Computed values

formula & case & theory & remark & log10 of the thermal desorption rate constant k_des in s⁻¹ at 200 °C & log10 of the thermal desorption rate constant k_des in s⁻¹ at 300 °C & log10 of the thermal desorption rate constant k_des in s⁻¹ at 400 °C \\
\hline
adsorbed HfI4 on the silicon-terminated (210) surface of HfSi (indexed with b < c < a) & - & detailed balance with unit sticking on rev-vdW-DF2 & this method missed its lab check on binding energies & -17.8 & -11.7 & -7.4 \\
Ru(acac)2(CO)2 adsorbed on Al-terminated RuAl(100) & acac: acetylacetonate & detailed balance with unit sticking on optB88-vdW//rev-vdW-DF2 & the same calculation in rev-vdW-DF2 missed its lab check on binding energies & -31.3 & -22.3 & -15.9 \\